Calculated properties

According to r2SCAN, one impact of a neutral 6.8 eV Xe atom on bare (111) face of Pt (incident at 45° from the normal, on a line that passes 1.71 Å from Pt at the top and 0.47 Å from Pt at the top, slab at 0 K, at the moment of the greatest force on the projectile) (remark: not checked against measurements; one trajectory, not a mean) has a potential energy relative to the slab at rest and the projectile at infinity of 2.17 eV. According to r2SCAN-D4//ωB97X-D3(BJ), the gas-phase dissociation OiPr → iPr + O (parent molecule: isopropoxyl radical) (remark: not checked against measurements) has an energy required to break the bond at T = 0 K of 3.91 eV. According to harmonic transition-state theory on optB88-vdW//rev-vdW-DF2, Ti(NH2)Cl3* → TiCl3* + NH2* on N/Ti-terminated TiN(100) (remark: the same calculation in rev-vdW-DF2 missed its lab check on barriers) has a log10 kf(200 °C) in s⁻¹ of -4.5, a log10 kf(300 °C) in s⁻¹ of -1.3, a log10 kf(400 °C) in s⁻¹ of 1.0 and a log10 of the reverse rate constant in s⁻¹ at 300 °C, per site at unit coverages of 11.0. At the r2SCAN on HSE06 geometries level, Cr on Si's site in α-quartz SiO2 (P3221) (charge 0, spin 1, about C2 symmetry, nucleus: O with 2 Si at 1.61 Å, 3.53 Å from the atom with the most spin, mean of 2 alike) (remark: in a test radical the isotropic part was over 25% off the all-electron value) shows an isotropic ¹⁷O hyperfine constant A_iso of -0.78 MHz and an anisotropic ¹⁷O hyperfine coupling constant b (A∥ = a + 2b) of -0.27 MHz. At the HSE06 on r2SCAN geometries level, a Ga atom (neighbours O at 1.87, 1.91, 1.96, 1.97 and 1.99 Å; nearest metal Ga at 2.87 Å; 6.83 Å from the defect) at an O vacancy holding two H (charge +1; as one H on metal and a hydroxyl; the missing O was bonded to 3 Ga; nearest metals Ga at 2.0 Å, Ga at 2.2 Å, Ga at 2.6 Å, Ga at 2.7 Å and Ga at 2.9 Å) in Ga2O3 in the amorphous phase (remark: a learned potential made the glass; this form is never the stable one in HSE06) shows a s-projected atomic spin population (PAW sphere) of 0.004 electrons, a p component of the local spin magnetization in the PAW sphere of 0.002 electrons and a d component of the site-projected spin magnetisation (PAW sphere) of 0.001 electrons. At the DD-PBE0 + transition-state theory with r2SCAN prefactors level, a-In-Ga-Zn-O (In:Ga:Zn = 2:1:2) containing an H_i defect (161-atom sample no. 2) (remark: a learned potential made the glass; the activation energy is too high, to judge by measurements) shows an Ea(D) of the defect (q = +1, 100–400 °C) of 1.54 eV and a log D0 (base 10, D0 in cm²/s) from the Arrhenius relation D = D0 exp(-Ea/kT), q = +1, 100 to 400 °C of -0.8. According to ωB97M-V//ωB97X-D3(BJ), SiH2(AsH3)(g) dissociating to SiH2(g) and AsH3(g) (remark: not checked against measurements) has an energy required to break the bond at T = 0 K of 0.72 eV. According to ωB97M-V//ωB97X-D3(BJ), gaseous VI (name: vanadium monoiodide) (remark: not checked against measurements) has an AIE of 7.30 eV.